DFT results

When ordered In0.5Ga0.5Bi (P-4m2) is calculated with LDA (remark: without LO-TO splitting), the top optical phonon is 179 cm-1.

When Mo1 O3 S6 W2 (Cmmm) is calculated with r2SCAN (remark: doubtful: it includes the strain energy of another functional's geometry), the energy of formation is -0.78 eV/atom.

We ran revPBE on Al2Cu (P-3m1) (+1% uniaxial strain along [1-100]) (remark: without LO-TO splitting) and found that its top optical phonon is 341 cm-1.

We ran LDA on Co1 Ni1 Si4 (R-3m) (-2.4% biaxial strain in the (0001) plane, other dimensions held) and found that its density of states within about 0.4 eV of the Fermi level is 0.179 states/eV per atom.

We ran PBEsol on As1 I1 Ni1 Pt1 (P3m1) and found that its energy of formation is -0.05 eV/atom.

When wurtzite gallium arsenide (P63mc) is calculated with PBEsol0, the theoretical band gap is 1.97 eV. As measured, GaAs (cubic, F-43m) has a band gap of 1.42 eV (direct).

We ran PBEsol on Ag1 In1 Nb2 O7 (I-4m2) (at 2.5 GPa) and found that its volume is 13.7 Å³/atom.

We ran PBEsol on ordered ZnS0.5Se0.5 (R3m) (at 3 GPa) and found that its mean electron mass is 0.14 m_e.

We ran PBE on Ba2 O9 Sr1 Ti3 (Pm) and found that its volume is 13.1 Å³/atom.

We ran revPBE on a sheet of GeS and found that its theoretical band gap is 1.30 eV.

We ran PET-OMat-S (machine-learned potential) on hexagonal tungsten carbide (-4.5% biaxial strain in the (0001) plane, other dimensions held) and found that its lowest optical phonon at the zone centre (negative if imaginary) is 670.2 cm⁻¹.

We ran CHGNet 0.3.0+D3(BJ) (machine-learned potential) on ordered InTe0.5Se0.25S0.25 (P3m1) (remark: doubtful: it relaxed to a cell whose proportions differ from the given one's by over 8%) and found that its volume is 31.0 Å³/atom.